| formula | symmetry | case | method | remark | result |
|---|---|---|---|---|---|
| PtLu2Li | Fm-3m, No. 225 | +0.8% uniaxial strain parallel to [001] | SevenNet-l3i5 (machine-learned potential) | - | strain energy E_s 0.206 meV per atom; stress along the uniaxial loading direction (positive for tension) 0.406 GPa |
| B3AlP2Sb2 | Amm2 | +1.8% shear strain between [100] and [010] | PET-OMAD-S (machine-learned potential) | - | strain energy E_s 0.715 meV per atom; shear stress τ 0.740 GPa |
| Ni3SeO6 | R3 | +1% biaxial strain in the (10-10) plane | PET-OMat-S (machine-learned potential) | not the ground state | strain energy E_s 1.737 meV per atom; average of the two in-plane principal stresses (tension taken as positive) 2.741 GPa |
| PbZnO2 | P4mm, No. 99 | +1.6% uniaxial strain parallel to [110] | rev-vdW-DF2 | - | strain energy E_s 2.163 meV per atom; stress along the uniaxial loading direction (positive for tension) 2.683 GPa |
| platinum disulfide | P-3m1, No. 164 | -0.5% uniaxial strain parallel to [11-20] | PBE+D3(BJ) | - | strain energy E_s 0.225 meV per atom; stress along the uniaxial loading direction (positive for tension) -0.862 GPa |
| MoW2Si6 | C2/m, No. 12 | -1% (001) biaxial strain | PBEsol | - | strain energy E_s 4.786 meV per atom; average of the two in-plane principal stresses (tension taken as positive) -5.718 GPa |
| BST50 | Fm-3m, No. 225 | -0.8% uniaxial strain parallel to [001] | PET-OMat-S (machine-learned potential) | - | strain energy E_s 0.637 meV per atom; stress along the uniaxial loading direction (positive for tension) -2.017 GPa |
| zinc-blende InSb | F-43m | -1.2% uniaxial strain along [111] | rev-vdW-DF2 | - | strain energy E_s 0.884 meV per atom; stress along the uniaxial loading direction (positive for tension) -0.677 GPa |
| ordered Hf0.25Ti0.75O2 | Cm, No. 8 | +1.2% (010) biaxial strain | SevenNet-l3i5+D3(BJ) (machine-learned potential) | - | strain energy E_s 3.414 meV per atom; average of the two in-plane principal stresses (tension taken as positive) 3.519 GPa |
| BiSb3Se4Te2 | Pm, No. 6 | -3% (001) biaxial strain | MACE-MPA-0+D3(BJ) (machine-learned potential) | - | strain energy E_s 10.19 meV per atom; average of the two in-plane principal stresses (tension taken as positive) -1.936 GPa |
| Li2In3Sn2Pb | Pmmm | +1.5% biaxial strain in the (001) plane, other dimensions held | PBE | doubtful | strain energy E_s 2.643 meV per atom |
| Zn2HgCdSe4 | P3m1, No. 156 | +2% equibiaxial strain in (11-20), other strain components zero | PBE | - | strain energy E_s 6.654 meV per atom; average of the two in-plane principal stresses (tension taken as positive) 2.046 GPa |